Simulation summary

r²SCAN+U predicts that Ba7CaTi20O36 (P1) has a density of 5.31 g/cm³ and an energy above competing phases of 55 meV/atom. DFT-r2SCAN predicts that Mg8Cd8OTe3Se12 (C2) has an electronic permittivity by r2SCAN of 5.48. DFT-r2SCAN predicts that a Nb6RuZn(312) slab (P4/mmm) has a work function of 3.80 eV. DFT-r2SCAN gives an Ag2GaBO4(210) slab (I-4) an adsorption energy of CO on a metal or metalloid ion of -0.87 eV. DFT-HSE06 predicts that Ba4TiIrO8 (Cmmm) has a calculated band gap of 1.40 eV. DFT-r2SCAN predicts that Pt32B (P-43m) (no spin) has a volume of 15.2 Å³ per atom. r²SCAN+rVV10 predicts that Ba2Mg7 (R-3m) has a bulk modulus of 27 GPa. r²SCAN+rVV10 predicts that the (010) surface of Pd6Se (Pnma) has a work function of 4.86 eV. r²SCAN+rVV10 predicts that Al2IrO6 (P4_2/mnm) has a shear modulus of 128 GPa and a Young's modulus of 329 GPa. revTPSS gives interstitial H in CoAl2 (Fd-3m) (remark: in a cell of 24 atoms) a binding energy of one added H atom of -0.14 eV and a volume that one added H atom takes up of 2.6 Å³. DFT-r2SCAN predicts that a Ti8In4CN3(10-10) slab (P-3m1) has a work function of 3.92 eV. DFT-PBEsol gives Y2Mo2C3 (C2/m) a mean surface energy of the equilibrium shape of 1.938 J/m², a share of the equilibrium shape on its main form of face of 51 %, a flatness of the equilibrium shape of 1.03, an elongation of the equilibrium shape of 1.2, a sphericity of the equilibrium shape of 0.88 and a formation energy of a 5 nm particle of -0.180 eV per atom. DFT-r2SCAN predicts that Er2CuGa3 (P3m1) has a density of 8.81 g/cm³, an energy above competing phases of -12 meV/atom and a states at Fermi level of 0.16 per eV per atom. r²SCAN+rVV10 gives K5CuSb2 (R-3m) a calculated band gap of 1.33 eV. DFT-r2SCAN predicts that RbAgS3 (C2/c) has a density of 3.53 g/cm³, an energy above competing phases of 48 meV/atom and a cohesive energy of 3.00 eV/atom. DFT-r2SCAN gives Tb4SiSe3 (I4/mmm) a formation energy of -1.86 eV per atom. DFT-HSE06 gives Ba2O(SO4) (C2/m) a calculated least direct gap of 4.98 eV and a calculated band gap with spin-orbit coupling of 4.95 eV. r²SCAN+rVV10 gives Y5Al2Te2 (Cmce) a formation energy of -0.97 eV per atom. r²SCAN+rVV10 gives Cs2Ba2(CO3)3 (I2_13) a density of 4.41 g/cm³, an energy above competing phases of -2 meV/atom and a cohesive energy of 5.71 eV/atom. DFT-r2SCAN predicts that an YAg2Zn3(10-10) slab (P6/mmm) has a surface energy of 1.18 J/m². DFT-r2SCAN gives Mn3ZnN antiperovskite (element: N) a mean screening shift of N 1s of 0.04 eV. DFT-r2SCAN gives ThTc2Si2 (I4/mmm) a density of 9.04 g/cm³, an energy above competing phases of -1 meV/atom, a cohesive energy of 6.25 eV/atom and a states at Fermi level of 0.89 per eV per atom. DFT-r2SCAN gives Sc5Zr4N10 (C2/m) an elongation of the equilibrium shape of 1, a flatness of the equilibrium shape of 1.031, a share of the equilibrium shape on its main form of face of 34 %, a mean surface energy of the equilibrium shape of 1.34 J/m², a formation energy of a 5 nm particle of -1.845 eV per atom and a sphericity of the equilibrium shape of 0.81. RPBE gives a Sc3TiN4(201) slab (Cmmm) (remark: on (201), O next to Sc, H to N) an energy of H2O's fragments side by side in RPBE of -0.59 eV.